{"formula": "ordered Cd0.75Zn0.25S0.75Te0.25", "sg": "Pm, No. 6", "xc": "HSEsol", "computed Eg [eV]": 1.68}
{"formula": "Al2Ag5", "sg": "I4/mmm, No. 139", "case": "(110) slab, 10.8 Å film", "xc": "DFT (PBEsol)", "computed Eg [eV]": 0.00}
{"formula": "AlAg2BO4", "sg": "I-4, No. 82", "case": "(100) slab, 9.6 Å film", "xc": "HSE06 hybrid DFT", "computed Eg [eV]": 2.40}
{"formula": "Rb2LiRhH6", "sg": "P-3m1", "xc": "HSE06 hybrid DFT", "computed Eg [eV]": 4.65}